compound	space group	system	functional	remark	result
hcp Co	P63/mmc	(10-10)-oriented surface, 13.0-Å-thick slab	DFT-PBE	-	net moment 1.66 μB/atom
Ge4H	-	ultrathin sheet	revPBE+D3(BJ)	-	electron affinity 4.16 eV
orthorhombic Nb2SC	Imm2	-	PET-MAD-S 1.6 (machine-learned potential)	-	energy of formation -0.80 eV/atom
orthorhombic Pt3Au2Ag	Amm2	(010)-oriented surface, 8.3-Å-thick slab	BLYP	-	work function 4.61 eV
rhombohedral LuInScAlO6	R3	neutral aluminum-on-scandium antisite, 40-atom supercell, elemental reference states	DFT-PBEsol	-	defect formation energy 1.91 eV
rhombohedral ordered Sn1.5Ge1.5N4	R-3m	neutral germanium-on-tin antisite, 28-atom supercell, elemental reference states	revPBE	doubtful: it includes the strain energy of another functional's geometry	defect formation energy -1.05 eV
orthorhombic TiPtSi	Pnma	arsenic replacing silicon, doped with 25% arsenic	PW91	-	calculated gap between filled and empty levels 0.000 eV
trigonal MgZn2S3	P3m1	neutral vacant zinc site (site 2 of 2), supercell of 24 atoms	DFT (LDA)	-	largest spin moment on one atom 0.000 μB
monoclinic ordered Ga0.8Al0.2P0.8Sb0.2	Cm	-	SevenNet-l3i5 (machine-learned potential)	-	energy of formation -0.37 eV/atom
M'-YTaO4	-	(010)-oriented surface, 16.6-Å-thick slab	DFT-PBE	-	mean distance to the nearest neighbour 1.971 Å; distance between the film's outermost nuclei 15.65 Å; shortest distance between two atoms 1.845 Å
cubic CuRh3	Pm-3m	-	DFT-PBE	-	highest zone-centre vibration of the computed cell 217.9 cm⁻¹; energy of mixing from Rh and Cu in the Fm-3m structure 101.7 meV/atom
tetragonal FeSe	P4/nmm	ultrathin sheet, 1-layer	DFT (LDA)	doubtful: it includes the strain energy of another functional's geometry	energy of formation -0.31 eV/atom